Computed values

AuSn2As (R-3m) by r2SCAN -> interband ε2 (0.5 eV) 82, interband ε2 (0.75 eV) 92, interband ε2 (1 eV) 74, interband ε2 (1.25 eV) 57, interband ε2 (1.5 eV) 37, interband ε2 (2 eV) 27
La2Mg4RhIr (Amm2, no. 38) by r2SCAN -> interband ε2 (0.5 eV) 60, interband ε2 (0.75 eV) 38, interband ε2 (1 eV) 24, interband ε2 (1.25 eV) 21, interband ε2 (1.5 eV) 22, interband ε2 (2 eV) 18
Pd3AuSn (C2/c, no. 15) by r2SCAN -> interband ε2 (3 eV) 9.3, interband ε2 (5 eV) 5.9
Ra2LuIrO6 (Fm-3m) by r2SCAN -> interband ε2 (0.5 eV) 3.0, interband ε2 (0.75 eV) 0.40, interband ε2 (1 eV) 0.06, interband ε2 (1.25 eV) 0.00, interband ε2 (1.5 eV) 0.00, interband ε2 (2 eV) 1.7
HfZr3O (Pm-3m, no. 221) by r2SCAN -> interband ε2 (0.5 eV) 32, interband ε2 (0.75 eV) 44, interband ε2 (1 eV) 28, interband ε2 (1.25 eV) 23, interband ε2 (1.5 eV) 28, interband ε2 (2 eV) 31
Au6Zn2In (C2/m, no. 12) by r2SCAN -> interband ε2 (0.5 eV) 113, interband ε2 (0.75 eV) 55, interband ε2 (1 eV) 44, interband ε2 (1.25 eV) 37, interband ε2 (1.5 eV) 24, interband ε2 (2 eV) 10
Mg8Cu2Zn (Immm, no. 71) by r2SCAN -> interband ε2 (0.5 eV) 156, interband ε2 (0.75 eV) 59, interband ε2 (1 eV) 25, interband ε2 (1.25 eV) 20, interband ε2 (1.5 eV) 45, interband ε2 (2 eV) 24
Y3Pd4Al7 (C2/m, no. 12) by r2SCAN -> interband ε2 (3 eV) 8.6, interband ε2 (5 eV) 7.8
Sr2CuAl (Amm2, no. 38) by r2SCAN -> interband ε2 (3 eV) 5.0, interband ε2 (5 eV) 2.8
EuGdMg2 (P4/mmm, no. 123) by r2SCAN -> interband ε2 (0.5 eV) 54, interband ε2 (0.75 eV) 32, interband ε2 (1 eV) 24, interband ε2 (1.25 eV) 21, interband ε2 (1.5 eV) 18, interband ε2 (2 eV) 12
ScOsGe (P-62m, no. 189) by r2SCAN -> interband ε2 (3 eV) 20, interband ε2 (5 eV) 11
ZrRhIr2 (P4/mmm) by r2SCAN -> interband ε2 (0.5 eV) 31, interband ε2 (0.75 eV) 35, interband ε2 (1 eV) 49, interband ε2 (1.25 eV) 44, interband ε2 (1.5 eV) 28, interband ε2 (2 eV) 20
ScHfCu2Sn2 (P3m1) by r2SCAN -> interband ε2 (3 eV) 16, interband ε2 (5 eV) 12
Ti2Ga3 (P4/m, no. 83) by r2SCAN -> interband ε2 (3 eV) 16, interband ε2 (5 eV) 17
Hf2FeRu (P4/mmm) by r2SCAN -> interband ε2 (3 eV) 19, interband ε2 (5 eV) 15
Hf4GaSi3 (Pmm2) by r2SCAN -> interband ε2 (3 eV) 15, interband ε2 (5 eV) 10
RuIr6Ga (P4/mmm, no. 123) by r2SCAN -> interband ε2 (3 eV) 17, interband ε2 (5 eV) 8.9
YbPdAl (Pnma, no. 62) by r2SCAN -> interband ε2 (0.5 eV) 76, interband ε2 (0.75 eV) 71, interband ε2 (1 eV) 41, interband ε2 (1.25 eV) 31, interband ε2 (1.5 eV) 20, interband ε2 (2 eV) 19
TiIrTe4 (P2/m, no. 10) by r²SCAN+rVV10 -> interband ε2 (3 eV) 12, interband ε2 (5 eV) 7.0
Sr2Ir3AuSb4 (P-4m2) by r2SCAN -> interband ε2 (3 eV) 6.5, interband ε2 (5 eV) 8.6
Ba2Au3Sn4Ge (P-4m2) by r2SCAN -> interband ε2 (3 eV) 12, interband ε2 (5 eV) 5.7
Rh2MnGe (P4/mmm, no. 123) by r2SCAN -> interband ε2 (0.5 eV) 40, interband ε2 (0.75 eV) 36, interband ε2 (1 eV) 38, interband ε2 (1.25 eV) 28, interband ε2 (1.5 eV) 22, interband ε2 (2 eV) 16
Ca5Ag3 (P63/mcm, no. 193) by r2SCAN -> interband ε2 (3 eV) 2.2, interband ε2 (5 eV) 2.2
Ba2MgPd4Sn3 (P-4m2, no. 115) by r2SCAN -> interband ε2 (0.5 eV) 74, interband ε2 (0.75 eV) 41, interband ε2 (1 eV) 25, interband ε2 (1.25 eV) 21, interband ε2 (1.5 eV) 18, interband ε2 (2 eV) 11
SmCuSn (P63/mmc, no. 194) by r2SCAN -> interband ε2 (3 eV) 9.9, interband ε2 (5 eV) 11
Sr2Ag3In4Ga (P-4m2, no. 115) by r2SCAN -> interband ε2 (3 eV) 10, interband ε2 (5 eV) 3.7
Sc3TiTa3N8 (R-3m, no. 166) by r2SCAN -> interband ε2 (3 eV) 8.3, interband ε2 (5 eV) 5.4
Y2TaMnSi2 (P-4m2) by r2SCAN -> interband ε2 (0.5 eV) 35, interband ε2 (0.75 eV) 30, interband ε2 (1 eV) 34, interband ε2 (1.25 eV) 23, interband ε2 (1.5 eV) 17, interband ε2 (2 eV) 15
La2Pd4Al3Ge (P-4m2) by r2SCAN -> interband ε2 (0.5 eV) 89, interband ε2 (0.75 eV) 60, interband ε2 (1 eV) 36, interband ε2 (1.25 eV) 26, interband ε2 (1.5 eV) 19, interband ε2 (2 eV) 13
Ca2Au6Si (Fm-3m, no. 225) by r2SCAN -> interband ε2 (0.5 eV) 66, interband ε2 (0.75 eV) 43, interband ε2 (1 eV) 38, interband ε2 (1.25 eV) 17, interband ε2 (1.5 eV) 12, interband ε2 (2 eV) 14
AuSb2Se (Pmmm) by r2SCAN -> interband ε2 (3 eV) 11, interband ε2 (5 eV) 3.2
Y2FeRu3 (R-3m, no. 166) by r2SCAN -> interband ε2 (0.5 eV) 76, interband ε2 (0.75 eV) 66, interband ε2 (1 eV) 59, interband ε2 (1.25 eV) 53, interband ε2 (1.5 eV) 45, interband ε2 (2 eV) 28